| compound | case | method | remark | result |
|---|---|---|---|---|
| pristine Cu(111) | tricarbonyl(trimethylenemethane)ruthenium adsorbed on a full inhibitor layer of HCOOH (bound by HCOOH → CHO2* + ½ H2; 6.7 per nm²), A = 1.48 nm² per cell | optB88-vdW//r2SCAN+rVV10 | not checked against measurements | adsorption energy for molecular (undissociated) adsorption, negative if favourable -0.62 eV |
| OH-covered wurtzite CoO(0001) (5.7 bridging OH/nm²) as a model for the native oxide on Co | reaction O-H* + Ru(EtCp)2 → O-Ru(EtCp)* + EtCpH (Ru(EtCp)2 = bis(ethylcyclopentadienyl)ruthenium) at a full inhibitor layer of butylphosphonic acid (bound by BuPO3H2 → PC4H10O3* + H*; 2.8 per nm²), surface cell area 1.40 nm², p = 10 Pa | transition-state theory on rev-vdW-DF2//r2SCAN+rVV10 | not checked against measurements; an unconfirmed saddle; this method nearly closes the oxide's gap; with estimated vibrations | log10(k/s⁻¹) from the adsorbed state at 250 °C -25.9 |
| bare TiN(100) slab | reaction C2H5S* → C2H4 + SH* at a full inhibitor layer of diethyl disulfide (bound by Et2S2 → 2 C2H5S*; 2.8 per nm²), A = 1.78 nm² per cell | transition-state theory on r2SCAN+rVV10 | this method missed its lab check on layers' densities and losses; a lower path may exist; with estimated vibrations | Arrhenius activation energy of the forward reaction at 250 °C 1.96 eV; log10 of the forward-reaction A-factor (in 1/s) at 250 °C 14.4; log10 of the forward rate coefficient in s⁻¹ at 250 °C -4.5; decadic logarithm of the reverse reaction rate constant, k in s⁻¹, at 250 °C 3.7 |
| bare Ru(0001) | dimethylbis(methylcyclopentadienyl)hafnium adsorbed on a full inhibitor layer of aniline (bound by aniline → C6H6N* + ½ H2; 1.9 per nm²), 1.57 nm² cell, gas at 10 Pa | transition-state theory on r2SCAN+rVV10 | not checked against measurements; with estimated vibrations | log10 of the fractional coverage of physisorbed or chemisorbed intact molecules in equilibrium with the gas at 250 °C, not counting reactions -5.4 |
| Si0.5Ge0.5(100)-(2×1), with one Cl on each dimer atom | reaction Cl* + PH2(tBu) → H* + PH(tBu)Cl (PH2(tBu) = (tert-butyl)phosphine), 1.22 nm² cell | optB88-vdW//r2SCAN+rVV10 | r2SCAN+rVV10 missed its lab check on barriers; a lower path may exist; one random arrangement of the alloy | TS energy relative to separated reactants 1.52 eV |
| hydroxylated monoclinic HfO2(-111), with 2.3 terminal OH and 2.3 bridging OH per nm² | reaction O-[C3H9Si]* + MoO2Cl2 → O-MoO2Cl* + [C3H9Si]Cl at a full inhibitor layer of (dimethylamino)trimethylsilane (bound by SiMe3(NMe2) + H* → SiC3H9* + C2H7N; 3.1 per nm²), 1.31 nm² cell | r2SCAN+rVV10 | not checked against measurements; an unconfirmed saddle | TS energy relative to separated reactants 0.44 eV; barrier height measured from the adsorbed state 0.83 eV |
| 0.50 ML O/W(110) in the (2×1) phase (3-fold hollow sites) | bis(ethylcyclopentadienyl)ruthenium adsorbed, A = 1.13 nm² per cell | r2SCAN+rVV10 | - | closest H···W contact, H of the molecule to W of the surface 2.67 Å; Q_Bader(adsorbate) 0.07 e |
| clean CoSi₂(111) surface with Si-Co-Si trilayer termination | reaction [C6H6N]* + Ru(tmm)(CO)3 → [C6H6N]Ru(tmm)(CO)2* + CO (Ru(tmm)(CO)3 = tricarbonyl(trimethylenemethane)ruthenium) at a full inhibitor layer of aniline (bound by aniline → C6H6N* + H*; 3.6 per nm²), surface cell area 1.10 nm², p = 10 Pa | transition-state theory on rev-vdW-DF2//r2SCAN+rVV10 | not checked against measurements; from a constrained structure, not a true saddle; with estimated vibrations | log10(k/s⁻¹) from the adsorbed state at 250 °C -40.1 |
| SiO₂(101) (α-cristobalite, 4.9 surface Cl/nm²) | reaction MoCl5 → MoCl4* + Cl* (opening one of the surface's Si-O bonds), A = 1.63 nm² per cell | optB88-vdW//r2SCAN+rVV10 | r2SCAN+rVV10 missed its lab check on barriers; a lower path may exist | barrier height measured from the adsorbed state 3.21 eV; TS energy relative to separated reactants 2.67 eV |
| β-Si3N4(0001) with 6.0 OH and 6.0 NH per nm², carrying the product of O-H* + Ru(EtCp)(dmpd) → O-Ru(EtCp)* + Hdmpd | H2 adsorbed, 1.50 nm² cell | transition-state theory on optB88-vdW//r2SCAN+rVV10 | not checked against measurements; includes a rearrangement of the surface; the reference surface relaxed to a lower form; the slab has a lower form | activation energy for molecular desorption from the Arrhenius equation at 250 °C 0.44 eV; log10 of the rate constant for non-dissociative desorption in s⁻¹ at 150 °C 10.0; log10 of the rate constant for non-dissociative desorption in s⁻¹ at 250 °C 11.1; log10 of the rate constant for non-dissociative desorption in s⁻¹ at 350 °C 11.7; log10 of the rate constant for non-dissociative desorption in s⁻¹ at 450 °C 12.2 |
| pristine Mo(110) | MoF6 adsorbed on a full inhibitor layer of pyridine (bound by pyridine → C5H4N* + ½ H2; 4.6 per nm²), A = 1.54 nm² per cell | transition-state theory on r2SCAN+rVV10 | not checked against measurements; each molecule is taken to wait as the bound ion; the adsorbed precursor is ionized, so this holds only at about one per cell; with estimated vibrations | activation energy for molecular desorption from the Arrhenius equation at 400 °C 2.27 eV; log10 of the attempt frequency for molecular desorption in s⁻¹ at 400 °C 15.3; log10 of the rate constant for non-dissociative desorption in s⁻¹ at 250 °C -6.6; log10 of the rate constant for non-dissociative desorption in s⁻¹ at 400 °C -1.7; log10 of the rate constant for non-dissociative desorption in s⁻¹ at 550 °C 1.4 |
| Si(100)-(2×1), with one H on each dimer atom, carrying the product of Ru(chd)(CO)3 → Ru(chd)(CO)2* + CO | reaction RuH(chd)(CO)2* + H2 → RuH(chd)(CO)(H2)* + CO, surface cell area 1.18 nm², p = 10 Pa | transition-state theory on rev-vdW-DF2//r2SCAN+rVV10 | not checked against measurements; an unconfirmed saddle; other bonds change too; the saddle may be that of another motion; with estimated vibrations | Arrhenius activation energy Ea with the adsorbed state as initial state, T = 250 °C 1.91 eV; log10(k/s⁻¹) from the adsorbed state at 250 °C -8.6; decadic logarithm of the reverse reaction rate constant, k in s⁻¹, at 250 °C 9.7; log10 of the reactive sticking coefficient at 250 °C -21.2 |